Calculations on BN adsorbed on Al/Ir-terminated IrAl(110) with rev-vdW-DF2 (remark: this method missed its lab check) yield an E<sub>form</sub> (ref. BH<sub>3</sub>(g), NH<sub>3</sub>(g), H<sub>2</sub>(g)) of -0.77 eV. With ωB97M-V//ωB97X-D3(BJ), we obtain for the reaction SbFBr<sub>2</sub>(g) + e⁻ → SbBr<sub>2</sub>(g) + F⁻(g) (remark: not checked against measurements) a thermochemical threshold at 0 K of 1.17 eV. With RPBE-D3//r2SCAN+rVV10, we obtain for SiMe3(NHSiMe3) adsorbed on a free sheet of graphene (intact molecule, surface coverage 0.77 nm^-2) (remark: not checked against measurements) an adsorption energy (negative if bound) of -0.54 eV. With r2SCAN+rVV10, we obtain for a 2-atom Au cluster on θ-TaN(0001) with a full layer of NH in the sites of the next N (lowest total energy among the structures sampled, no cluster-surface reaction) (remark: this method missed its lab check; the program warned about an electronic state; the slab's magnetism may be an artefact; an idealized termination) an E<sub>b</sub>/n relative to isolated adatoms (positive = attractive) of 0.63 eV, an E<sub>detach</sub> (one atom to an isolated adatom) of 1.27 eV, an E/atom above the bulk metal of 1.87 eV and an average binding energy per atom of the supported cluster, free-atom reference (positive = bound) of 1.95 eV.